Within RPBE, the (001) surface of IrCo (space group C2/m) (8.6 Å thin film) is found to have a net magnetic moment of 1.0 μB per atom.
A neutral vacancy on the Sn sublattice (V(Sn)) (site 2 of 2) in SnC (space group P63mc) (32-atom simulation cell, C-rich chemical potentials) was studied in PET-OMat-S (machine-learned potential), where its formation energy equals 7.3 eV.
Within DFT-PBE, the (100) surface of CdHgZnTe3 (space group Imm2) (9.0 Å thin film) is found to have an ionization potential of 5.0 eV.
The (11-20) surface of InAl3N4 (space group P3m1) (6.4 Å film) was studied in HSE06@PBE, where its calculated smallest direct gap equals 2.616 eV.
AgAu (space group R-3m) was studied in DFT-PBEsol, where its lattice constant a equals 2.875 Å and its lattice constant c equals 14.09 Å.
Within AM05, In3GaAl4O12 (space group R3) is found to have a calculated band gap of 2.7 eV.
The (100) surface of SrHfRu2Ge2 (space group Pmn21) (6.6 Å film) was studied in DFT-PBE, where its mean distance to the nearest neighbour equals 2.571 Å, its distance between the film's outermost nuclei equals 5.327 Å and its shortest distance between two atoms equals 2.417 Å.
ordered Ta0.5Nb0.5Se4 (space group P422) was studied in DFT-PBEsol, where its volume equals 22 Å³ per atom.